With WC, we obtain for Sc2LiAl2 (P4/mbm, tetragonal) (remark: doubtful: it includes the strain energy of another functional's geometry) a formation energy of -0.24 eV per atom. With PBEsol, we obtain for NaAgCdSe2 (P3m1, trigonal) a formation energy of -0.57 eV per atom. With PBEsol, we obtain for SrPd4Ag (F-43m, cubic) a formation energy of -0.30 eV per atom. Calculations on SrZrSb2O8 (Cmmm, orthorhombic) with SevenNet-l3i5+D3(BJ) (machine-learned potential) yield a formation energy of -2.17 eV per atom. Calculations on PtPd2Te3Se3 (R3) with r2SCAN+D3(BJ) yield a formation energy of -0.36 eV per atom. Calculations on Cu3AgGe2S6 (P1, triclinic) with PET-OMAD-S (machine-learned potential) yield a formation energy of -0.33 eV per atom. With PET-MAD-S 1.6+D3(BJ) (machine-learned potential), we obtain for Al2Se5 (Cc) a formation energy of -0.68 eV per atom. With GAM, we obtain for AgCu2Al (P4mm) (remark: doubtful: it includes the strain energy of another functional's geometry) a formation energy of 0.00 eV per atom. Calculations on Fe4Pd5 (I4/mmm, tetragonal) with MACE-MPA-0 (machine-learned potential) yield a formation energy of -0.06 eV per atom. Calculations on W3B (Cmcm, orthorhombic) with PET-MAD-S 1.6 (machine-learned potential) yield a formation energy of -0.12 eV per atom. With PET-OMat-S (machine-learned potential), we obtain for CsLiCdTe2 (I-4m2) a formation energy of -0.92 eV per atom. Calculations on V4MoIr5 (P4/mmm, tetragonal) with PET-MAD-S 1.6 (machine-learned potential) yield a formation energy of -0.50 eV per atom. With PET-OMat-S (machine-learned potential), we obtain for FePdNi2Pt (P1, triclinic) a formation energy of -0.10 eV per atom. With HSE06, we obtain for In2Se5 (I4/m) (remark: doubtful: it includes the strain energy of another functional's geometry) a formation energy of -0.40 eV per atom. Calculations on KHSeO3 (P-1) with LDA yield a formation energy of -1.40 eV per atom. Measurements on KHSeO3 (phase not stated) find a formation enthalpy of -773.49 kJ/mol (polycrystal, 298.15 K, solution calorimetry). With PBEsol, we obtain for InGa2Sn (P4/nmm, tetragonal) a formation energy of 0.04 eV per atom. With r2SCAN, we obtain for Y3PdPtCd4 (Cm, monoclinic) a formation energy of -0.65 eV per atom. Calculations on Ba2CaAu (R3m) with HSE06 (remark: doubtful: it includes the strain energy of another functional's geometry) yield a formation energy of -0.32 eV per atom. With r2SCAN, we obtain for Hf2ZrN (Pnna, orthorhombic) a formation energy of -1.04 eV per atom. Calculations on BaAgF6 (C2/m) with LDA (remark: doubtful) yield a formation energy of -2.34 eV per atom. Calculations on α-nickel molybdate (C2/m, monoclinic) with r2SCAN+rVV10 yield a formation energy of -1.88 eV per atom. Experimentally, it has a formation enthalpy of -251.3 kcal/mol (298 K). Calculations on CdSn5Te6 (C2/m, monoclinic) with WC (remark: doubtful: it includes the strain energy of another functional's geometry) yield a formation energy of -0.30 eV per atom. Calculations on In2AsSb (Pmc2_1, orthorhombic) with TM (remark: doubtful: it includes the strain energy of another functional's geometry) yield a formation energy of -0.08 eV per atom. Calculations on MnFe3Co (Cm, monoclinic) with PBEsol yield a formation energy of 0.06 eV per atom. Calculations on W2S3Se (P2/m, monoclinic) with r2SCAN+D3(BJ) yield a formation energy of -0.89 eV per atom. Calculations on ZrSc7Si (Fmm2) with MACE-MPA-0 (machine-learned potential) yield a formation energy of -0.12 eV per atom. With PBEsol, we obtain for AgCuAl2S4 (I-42m, tetragonal) a formation energy of -0.78 eV per atom. Calculations on Cs5KS6 (Amm2, orthorhombic) with PET-OMAD-S (machine-learned potential) yield a formation energy of -0.99 eV per atom. Calculations on Mg2Mo3O8 (P63mc) with SOGGA11 (remark: doubtful: it includes the strain energy of another functional's geometry) yield a formation energy of -1.91 eV per atom. With PBEsol, we obtain for V3RhPt4 (Amm2) a formation energy of -0.52 eV per atom. With PET-OMat-S (machine-learned potential), we obtain for Ag2AlGaSSe3 (P1) a formation energy of -0.56 eV per atom. Calculations on Sn5Si3C4Ge4 (Cm) with mBEEF (remark: doubtful: it includes the strain energy of another functional's geometry) yield a formation energy of 0.40 eV per atom.